DFT results

NbZr2Si2 (P4/mbm) | DFT (PBEsol) | lowest zone-center optical phonon frequency (negative if imaginary): 128.5 1/cm | phonon-limited in-plane resistivity ρab at room temperature: 13.49 μΩ-cm | ρph(300 K) along c: 13.45 μΩ-cm | EPC constant λ: 0.166 | conduction-electron mean free path at room temperature: 14.43 nm
MgGeN2 (R3m), +1% uniaxial strain along [0001] | PET-MAD-S 1.6 (machine-learned potential) | volume per atom: 12.0 Å^3/atom